[DFT (PBEsol)] tetragonal PtPd2Li [P4/mmm, #123]: density of electronic states g(E) within roughly 0.2 eV on either side of the Fermi level = 0.781 states/eV per atom, average Fermi velocity = 3.879 10⁵ m/s, modulus of rigidity (Hill average) = 65.31 GPa, Hill Young's modulus EH = 173.2 GPa, elastic stiffness c11 = 215.7 GPa, elastic stiffness c12 = 123.2 GPa
[DFT (r2SCAN)] orthorhombic Ti3Ag2NiGaAl2 [Amm2, #38]: density = 6.431 g/cm3, mean nearest-neighbor separation = 2.588 Å, lattice constant a = 3.033 Å, length of lattice vector b = 12.61 Å, lattice parameter c = 7.313 Å, Ag-site bond length averaged over the 11 nearest neighbours = 2.802 Å
[DFT (r2SCAN)] rhombohedral ScGaN2 [R-3m, #166], +2% axial strain in the [0001] direction (remark: without LO-TO splitting): top zone-centre optical mode = 646 cm⁻¹
[SevenNet-l3i5 (machine-learned potential)] trigonal BaTa2O6 [P-31m, #162] (remark: without LO-TO splitting): top zone-centre optical mode = 732 cm⁻¹
[AM05] orthorhombic Cs2CuCl [Cmcm, #63] (remark: doubtful: it includes the strain energy of another functional's geometry): formation energy from the elements = -0.7 eV atom⁻¹
[hybrid DFT (HSE06)] monoclinic Cs2NaTaTe3Se [Cm, #8] (remark: doubtful: it includes the strain energy of another functional's geometry): mixing energy relative to Cs2NaTaSe4 and Cs2NaTaTe4 in the I-42m structure = -2.502 meV atom⁻¹
[PET-OMat-S (machine-learned potential)] orthorhombic MnHgS2 [Pmc21, #26] (remark: not the ground state; without LO-TO splitting): top zone-centre optical mode = 283 cm⁻¹
[SOGGA11-X] trigonal Cd3HgSTe3 [P3m1, #156]: cell volume per atom = 33 A^3/atom
[HSE12s] hexagonal AuZn [P-6m2, #187] (remark: doubtful): average Fermi velocity = 11.52 10⁵ m/s
[MACE-MPA-0 (machine-learned potential)] NbMnFe [Imma]: cell volume per atom = 13 A^3/atom
[HISS+SOC] trigonal LaCu2InO4 [P-3m1, #164], ε_biax = +1.5% in the (0001) plane: frequency of the lowest Γ-point optical mode (negative values denote imaginary frequencies) = 33.25 cm⁻¹
[DFT (r2SCAN)] tetragonal Hf2InAlC [P4/mmm, #123]: formation energy from the elements = -0.3 eV atom⁻¹
[HISS] trigonal TiVSeTe3 [P3m1, #156]: net magnetic moment μ = 0.2 μ_B/atom
[DFT (PBEsol)] rhombohedral InGa6P7 [R3m, #160], ε_biax = -1% in the (0001) plane: cell volume per atom = 21 A^3/atom
[r²SCAN+rVV10] monoclinic AgZnAlTe3 [Cm, #8]: cell volume per atom = 30 A^3/atom
[PET-MAD-S 1.6 (machine-learned potential)] rhombohedral Ag2MgSnCl6 [R3, #146]: formation energy from the elements = -1.2 eV atom⁻¹